DFT results

Q: What does r2SCAN meta-GGA give for cubic Ti4Ta3V (#229)?
A: The max. atomic moment is 2.02 Bohr magnetons, the volume magnetization μ0M is 0.00 T, the absolute value of the spin polarization at EF is 0.0 % and the energy by which FM order is favored over the best competing order is -35 meV per magnetic atom.